Calculated properties

We ran DFT-PBEsol on selenium at the arsenic position (site 1 of 2) in As3Cd2SbSn2 (C2) (1 in every 12 substituted) (remark: doubtful) and found that its ΔE_sub is -0.3 eV.

When the (010) surface of Y2RhSn (P21/m) (7.7 Å film) is calculated with PET-MAD-S 1.6 (machine-learned potential), the E_surf is 1.2 J m-2.